Computed values

With PET-OMAD-S (machine-learned potential), we obtain for ordered Ta0.5Nb0.5Bi (Imm2, #44) a cell volume per atom of 22 A^3/atom. With DFT-PBE, we obtain for ScTiCu2 (Pm, #6) (lattice fixed to that of ScZrCu2) a density of states within about 0.2 eV of the Fermi energy of 1.008 states/eV per atom and an avg. Fermi velocity v_F of 1.737 10⁵ m/s. Calculations on Nb2ZrO6 (Immm) with DFT-PBE yield a density of states within about 0.2 eV of the Fermi energy of 1.006 states/eV per atom. With DFT-r2SCAN, we obtain for CaMnAsBr (Pmm2, #25) (remark: not the ground state) a theoretical VBM–CBM gap of 0.0 eV.